compound & space group & system & theory & WF [eV] \\
\hline
Mn$_2$FeGa(101) surface & P4/mmm, No. 123 & - & r2SCAN meta-GGA & 4.15 \\
Mn$_2$NiCu(100) surface & I4/mmm, No. 139 & - & r2SCAN meta-GGA & 4.02 \\
Zr2Re2OsZn & Cmcm & (001) surface & r2SCAN meta-GGA & 3.61 \\
La$_2$MnAlSi$_2$(10$\bar{1}$4) surface & P$\bar{3}$m1, No. 164 & - & r2SCAN meta-GGA & 3.58 \\